amorphous Al₂O₃ surface at a coverage of 7.2 OH per nm², surface Al atom (bonded to 5 O, and to O of the adsorbate; 1.9 Å below the adsorbate-free surface's top heavy atom) beside intact adsorbed tBuCOOH, coverage 0.90 per nm²
functional: r2SCAN ΔSCF on r2SCAN+rVV10 geometries
remark: one small patch, and a learned potential made the glass; the surface is metastable, as it has a lower form; its calibration, in a metal, may not carry over
Al 2p3/2 core ionization energy (relative to the vacuum level of the surface with no adsorbate, calibrated using one experimental peak): 80.01 eV